r2SCAN run on aminated monoclinic HfO2(001), with 3.8 bridging NH2 and 3.8 bridging OH per nm², then modified (added HF: 0.9 per nm²), recoil ejection of F from the surface, fluorine at a depth of 1.60 Å from the slab's highest atom, attached through 2 F–Hf bonds, recoiling perpendicularly outward, 0 K, 1.06 nm² cell (remark: on a coarse k-mesh that may miss the band edges) finished: computed VBM–CBM gap of the slab before the recoil kick = 4.37 eV